Crystal; System; Method; Remark; Result
Mo growth on Mo(110) by thermal ALD, half-cycle A: MoF5, half-cycle B: Si2H6; doses: 10 Pa for 2 s then 100 Pa for 10 s, with 5 s purges; a mean-field microkinetic model on optB88-vdW//rev-vdW-DF2 (worse than guessing on published processes); "this model missed its lab check; some by-products' volatility is assumed; self-limited growth"; "net Mo growth per cycle (100 °C) 10 atoms/nm²; net Mo growth per cycle (300 °C) 12 atoms/nm²; net Mo growth per cycle (400 °C) 13 atoms/nm²"
MoF6/Si3H8 thermal ALD of Mo3Si (MoF6 dosed first) on Si-terminated Mo3Si(110); doses: 10 Pa for 2 s then 100 Pa for 10 s, with 5 s purges; a mean-field microkinetic model on rev-vdW-DF2 (worse than guessing on published processes); "this model missed its lab check; some by-products' volatility is assumed; saturation is unsure, as dense layers rebuild the surface; self-limited growth, off the film's composition; the amount may depend on the film's assumed reach"; "net Mo growth per cycle (200 °C) 14 atoms/nm²; net Si growth per cycle (200 °C) 28 atoms/nm²; net Mo growth per cycle (300 °C) 15 atoms/nm²; net Si growth per cycle (300 °C) 29 atoms/nm²; net Mo growth per cycle (400 °C) 16 atoms/nm²; net Si growth per cycle (400 °C) 33 atoms/nm²"
thermal ALD process for MoSi2 with MoO2Cl2 as the first precursor and Si2H6 as the second reactant on Si-terminated tetragonal MoSi2(112); doses: 10 Pa for 2 s then 100 Pa for 10 s, with 5 s purges; a mean-field microkinetic model on rev-vdW-DF2 (worse than guessing on published processes); "this model missed its lab check; some by-products' volatility is assumed; saturation is unsure, as dense layers rebuild the surface; no growth of MoSi2, with solid SiO2 favoured; that may be false, as this functional puts deposition too far uphill"; "net Mo growth per cycle (300 °C) 0.00 atoms/nm²; net Si growth per cycle (300 °C) 0.00 atoms/nm²; net Mo growth per cycle (400 °C) 0.00 atoms/nm²; net Si growth per cycle (400 °C) 0.00 atoms/nm²"